Simulation summary

At the r²SCAN+rVV10 with HSE06 band edges level, P42/mnm SnO2(100) on Pnma Ca2Sn(100) shows a valence band offset Ev(SnO2) − Ev(Ca2Sn) of -2.88 eV and a conduction band offset Ec(SnO2) − Ec(Ca2Sn) of -0.40 eV.

At the r²SCAN+rVV10 with HSE06 band edges level, AlSb(110) on SnO2(110) shows a valence band offset Ev(AlSb) − Ev(SnO2) of 2.42 eV and a conduction band offset Ec(AlSb) − Ec(SnO2) of 1.12 eV.

According to a dielectric-dependent hybrid + spin-orbit coupling, SrHf0.5Ti0.5O3/PbHfO3 on PrScO3(001) (remark: this method failed a lab check: barrier for electrons) has a conduction band offset Ec(PbHfO3) − Ec(SrHf0.5Ti0.5O3) of -0.246 eV.

At the r²SCAN+rVV10 level, a Ta3N5(110)/MgAl2O4(111) junction shows an interfacial work of separation of 2.36 J/m^2, a shortest distance across the interface of 1.80 Å and a dipole-induced potential shift at the interface of 3.29 eV.

According to r²SCAN+rVV10, Fm-3m ZrC(100) on F-43m GaSb(110) has a shortest distance across the interface of 2.02 Å and a dipole-induced potential shift at the interface of -0.33 eV.

According to r²SCAN+rVV10, a Ta2AlC(0001)/SrHBr(001) junction (remark: this method failed a lab check: work of separation) has an interfacial work of separation of 0.64 J/m^2.

At the HSE06 with r²SCAN's spin-orbit shift level, a vertical MoSeS/ZrSe2 heterostructure of monolayers shows a computed energy gap of ZrSe2 of 1.075 eV and a computed energy gap of MoSeS of 1.938 eV.

According to r²SCAN+rVV10, AlSb(110) on ZnTe(110) (remark: this method missed its lab check) has a conduction band offset Ec(AlSb) − Ec(ZnTe) of 0.10 eV.